First-principles data

OFR2 run on Rh2Sn3Pb [Fmm2] (remark: doubtful: it includes the strain energy of another functional's geometry) finished: ΔE_mix vs. I4/mcm RhSn2 and I4/mcm RhPb2 = 13.95 meV/atom